Computed values

Crystal	Symmetry	Case	Functional	Lattice constant a [angstrom]	b [angstrom]	c lattice constant [angstrom]	Density ρ [g/cc]	Average nearest-neighbour interatomic distance [angstrom]	Distance from oxygen to the closest atom in its first coordination shell [angstrom]
sodium chromite (NaCrO2)	No. 12	pressure: 8 GPa	PBEsol	4.944	2.939	5.488	4.693	2.052	1.981